DFT results

r²SCAN's harmonic phonons gives SrBiO2I [Cmcm] a band gap shift due to zero-point motion in a fixed cell, with phonons from r2SCAN of -298 meV and a fixed-cell band-gap renormalisation at 300 K using r2SCAN phonons of -386 meV.

r²SCAN's harmonic phonons gives Zn2PtO4 [Imma] a band gap shift due to zero-point motion in a fixed cell, with phonons from r2SCAN of -218 meV and a fixed-cell band-gap renormalisation at 300 K using r2SCAN phonons of -262 meV.

r²SCAN's harmonic phonons gives zinc-blende Ge₀.₅Si₀.₅ a band gap shift due to zero-point motion in a fixed cell, with phonons from r2SCAN of -54 meV and a fixed-cell band-gap renormalisation at 300 K using r2SCAN phonons of -105 meV.

r²SCAN's harmonic phonons predicts that Sr2HgWO6 [P21/c] has a band gap shift due to zero-point motion in a fixed cell, with phonons from r2SCAN of -336 meV and a fixed-cell band-gap renormalisation at 300 K using r2SCAN phonons of -391 meV.

r²SCAN's harmonic phonons gives 2H-CuScO2 [P63/mmc] a band gap shift due to zero-point motion in a fixed cell, with phonons from r2SCAN of -290 meV and a fixed-cell band-gap renormalisation at 300 K using r2SCAN phonons of -372 meV.